Calculated properties

Ca₂Pt₂Pd₂P₃ (space group I4̄m2) by PBEsol => elastic constant C33 224.0 GPa, elastic constant C44 37.15 GPa, Poisson's ratio (Hill average) 0.357, longitudinal speed of sound in a polycrystal 4.789 km/s, transverse speed of sound in a polycrystal 2.256 km/s, elastic Debye temperature 291.2 K
Ni₂CuAl₂ (space group R3m) by PBEsol => elastic constant C33 326.7 GPa, elastic constant C44 61.77 GPa, Poisson's ratio (Hill average) 0.328, longitudinal speed of sound in a polycrystal 6.021 km/s, transverse speed of sound in a polycrystal 3.047 km/s, elastic Debye temperature 443.1 K
Hf₄PtSe₆Te₄ (space group P3m1) by rVV10 => elastic constant C33 35.38 GPa, elastic constant C44 11.77 GPa, Poisson's ratio (Hill average) 0.247
PdCoIn₄ (space group P4/mmm) by HSE06 => elastic constant C33 136.6 GPa, elastic constant C44 36.05 GPa, Poisson's ratio (Hill average) 0.328, longitudinal speed of sound in a polycrystal 4.074 km/s, transverse speed of sound in a polycrystal 2.063 km/s, elastic Debye temperature 251.4 K
V₅GaGe₂ (space group I4/mcm) by PBEsol => elastic constant C33 319.5 GPa, elastic constant C44 80.60 GPa, Poisson's ratio (Hill average) 0.275, longitudinal speed of sound in a polycrystal 6.631 km/s, transverse speed of sound in a polycrystal 3.697 km/s, elastic Debye temperature 515.9 K
LaCu₂P₂ (space group P3̄m1) by PBEsol => elastic constant C33 196.6 GPa, elastic constant C44 26.24 GPa, Poisson's ratio (Hill average) 0.340, longitudinal speed of sound in a polycrystal 5.093 km/s, transverse speed of sound in a polycrystal 2.509 km/s, elastic Debye temperature 321.3 K
Ag2HgBr4 (space group I-4) by r2SCAN => elastic constant C33 14.41 GPa, elastic constant C44 4.37 GPa, Poisson's ratio (Hill average) 0.394, longitudinal speed of sound in a polycrystal 1.806 km/s, transverse speed of sound in a polycrystal 0.754 km/s, elastic Debye temperature 80.24 K
MgTl₂SiTe₄ (space group I4̄2m) by r2SCAN => elastic constant C33 57.86 GPa, elastic constant C44 11.52 GPa, Poisson's ratio (Hill average) 0.290, longitudinal speed of sound in a polycrystal 2.516 km/s, transverse speed of sound in a polycrystal 1.368 km/s, elastic Debye temperature 142.5 K
Ca₂Zn₂SiGe (space group P6̄m2) by PBEsol => elastic constant C33 58.46 GPa, elastic constant C44 41.90 GPa, Poisson's ratio (Hill average) 0.191, longitudinal speed of sound in a polycrystal 5.273 km/s, transverse speed of sound in a polycrystal 3.259 km/s, elastic Debye temperature 389.9 K
Sc₅SiSe₄ (space group I4/m) by r2SCAN => elastic constant C33 206.6 GPa, elastic constant C44 40.66 GPa, Poisson's ratio (Hill average) 0.240, longitudinal speed of sound in a polycrystal 5.762 km/s, transverse speed of sound in a polycrystal 3.369 km/s, elastic Debye temperature 406.6 K
CaYRh₄Sn₂ (space group P6̄m2) by PBEsol => elastic constant C33 100.0 GPa, elastic constant C44 35.49 GPa, Poisson's ratio (Hill average) 0.299, longitudinal speed of sound in a polycrystal 4.181 km/s, transverse speed of sound in a polycrystal 2.238 km/s, elastic Debye temperature 278.0 K
SrLa₅In₄ (space group P4/mmm) by PBEsol => elastic constant C33 41.13 GPa, elastic constant C44 25.19 GPa, Poisson's ratio (Hill average) 0.301, longitudinal speed of sound in a polycrystal 2.985 km/s, transverse speed of sound in a polycrystal 1.592 km/s, elastic Debye temperature 166.2 K
Y₅Bi₄Se (space group I4/m) by PBEsol => elastic constant C33 155.5 GPa, elastic constant C44 22.56 GPa, Poisson's ratio (Hill average) 0.259, longitudinal speed of sound in a polycrystal 3.785 km/s, transverse speed of sound in a polycrystal 2.159 km/s, elastic Debye temperature 232.7 K
VW2Si6 (space group I4/mmm) by PBEsol => elastic constant C33 513.5 GPa, elastic constant C44 214.2 GPa, Poisson's ratio (Hill average) 0.175, longitudinal speed of sound in a polycrystal 7.412 km/s, transverse speed of sound in a polycrystal 4.650 km/s, elastic Debye temperature 647.0 K
1T-niobium disulphide by HSE06+D3(BJ) => elastic constant C33 79.06 GPa, elastic constant C44 30.32 GPa, Poisson's ratio (Hill average) 0.174
Mg₄PtPdGe₂ (space group P6̄m2) by PBEsol => elastic constant C33 148.7 GPa, elastic constant C44 44.51 GPa, Poisson's ratio (Hill average) 0.269, longitudinal speed of sound in a polycrystal 4.928 km/s, transverse speed of sound in a polycrystal 2.769 km/s, elastic Debye temperature 352.8 K